Q: What does the learned potential PET-MAD, at its own relaxed structure and not DFT's give for KAc2Bi4Te2 (P4mm)?
A: The equilibrium volume predicted by a machine-learned interatomic potential is 38.02 A^3/atom, the MLFF-predicted E_form after MLFF relaxation is -0.992 eV atom⁻¹ and the MLIP energy above competing phases (MLIP-relaxed structures) is 56 meV atom⁻¹.

Q: What does the learned potential PET-MAD, at its own relaxed structure and not DFT's give for rhombohedral Li8SrSn (R3m)?
A: The equilibrium volume predicted by a machine-learned interatomic potential is 22.99 A^3/atom, the MLFF-predicted E_form after MLFF relaxation is -0.169 eV atom⁻¹ and the MLIP energy above competing phases (MLIP-relaxed structures) is 54 meV atom⁻¹.

Task: estimate the the learned potential PET-MAD, at its own relaxed structure and not DFT's result for rhombohedral Y2PtTe2 (R-3m).
Answer: equilibrium volume predicted by a machine-learned interatomic potential 31.53 A^3/atom, MLFF-predicted E_form after MLFF relaxation -1.268 eV atom⁻¹ and MLIP energy above competing phases (MLIP-relaxed structures) 307 meV atom⁻¹

Task: estimate the the learned potential PET-MAD, at its own relaxed structure and not DFT's result for LaAu4Cd4 (P4/mmm).
Answer: equilibrium volume predicted by a machine-learned interatomic potential 21.29 A^3/atom, MLFF-predicted E_form after MLFF relaxation -0.410 eV atom⁻¹ and MLIP energy above competing phases (MLIP-relaxed structures) 42 meV atom⁻¹

Task: estimate the the learned potential PET-MAD, at its own relaxed structure and not DFT's result for cubic ZrPtBi (F-43m).
Answer: equilibrium volume predicted by a machine-learned interatomic potential 23.27 A^3/atom, MLFF-predicted E_form after MLFF relaxation -0.764 eV atom⁻¹ and MLIP energy above competing phases (MLIP-relaxed structures) 43 meV atom⁻¹

Q: What does the learned potential PET-MAD, at its own relaxed structure and not DFT's give for W2BeB (Amm2)?
A: The equilibrium volume predicted by a machine-learned interatomic potential is 10.78 A^3/atom, the MLFF-predicted E_form after MLFF relaxation is -0.365 eV atom⁻¹ and the MLIP energy above competing phases (MLIP-relaxed structures) is -31 meV atom⁻¹.

Task: estimate the the learned potential PET-MAD, at its own relaxed structure and not DFT's result for tetragonal Li7LaAl2 (P4/mmm).
Answer: equilibrium volume predicted by a machine-learned interatomic potential 20.76 A^3/atom, MLFF-predicted E_form after MLFF relaxation -0.103 eV atom⁻¹ and MLIP energy above competing phases (MLIP-relaxed structures) 61 meV atom⁻¹

Task: estimate the the learned potential PET-MAD, at its own relaxed structure and not DFT's result for rhombohedral CsRbAu2 (R-3m).
Answer: equilibrium volume predicted by a machine-learned interatomic potential 43.48 A^3/atom, MLFF-predicted E_form after MLFF relaxation -0.246 eV atom⁻¹ and MLIP energy above competing phases (MLIP-relaxed structures) 89 meV atom⁻¹